| Compound | Case | Method | Remark | log10 of the forward rate constant in s⁻¹ at 200 °C | log10 of the forward rate constant in s⁻¹ at 300 °C | log10 of the forward rate constant in s⁻¹ at 400 °C |
|---|---|---|---|---|---|---|
| H2O2(ads) → 2 OH(ads) on Rh(111) with 6.0 preadsorbed Cl atoms per nm² | 1.01 nm² surface supercell | harmonic transition-state theory on rev-vdW-DF2 | this method missed its lab check on clean surfaces' barriers; an adsorbed state may be short-lived; the saddle has no imaginary mode on a rigid slab; the saddle is mainly another motion than the bond's breaking | 10.4 | 10.5 | 10.6 |